Computed values

Q: What does r2SCAN give for Ba2CuPt4Sb3 (space group P-4m2, tetragonal)?
A: The magnitude of C_Q(Cu) is 11.3 MHz and the position of the highest-frequency peak in the copper NQR spectrum is 5.66 MHz.